DFT-PBEsol predicts that rhombohedral Sc₂Ir₃Sn₂ (No. 160) has an E_form of -0.78 eV per atom.